Calculated properties

Task: estimate the ωB97M-V//ωB97X-D3(BJ) result for gaseous Fe(OH)(Me-amd) (name: (N,N'-dimethylacetamidinato)(hydroxo)iron).
Answer: contribution of iron 4s atomic orbitals to the molecular orbital holding the excess electron in the rearranged anion 46 %, contribution of iron 3d atomic orbitals to the molecular orbital holding the excess electron in the rearranged anion 42 %, residual weight of the rearranged anion's excess-electron orbital after projection onto the occupied free-atom shells 8 % and excess-electron orbital RMS radius, rearranged anion 1.9 Å